DFT results

| formula | space group | system | method | result |
|---|---|---|---|---|
| SrTaP2O8 | C2/m | (001) biaxial strain, ε = +1% | DFT (r2SCAN) | lowest optical phonon frequency at Γ (imaginary shown as negative) 41.27 cm^-1 |
| TaVIr6Al4 | I4/mmm | uniaxially strained by +1.2% along [001] | rMS-RPBEl | volume 14 A^3/atom |
| SbSAt | P21/m | - | DFT (r2SCAN) | density 5.417 g/cm³; avg. NN distance rNN 2.729 Å; lattice parameter a 7.240 Å; b lattice parameter 4.164 Å; c-axis lattice parameter 7.412 Å; cell angle beta (conventional cell) 93.66 ° |
| TiSTe | P-3m1 | (0001) biaxial strain, ε = -1.5% | r2SCAN+rVV10 | lowest optical phonon frequency at Γ (imaginary shown as negative) 32.93 cm^-1 |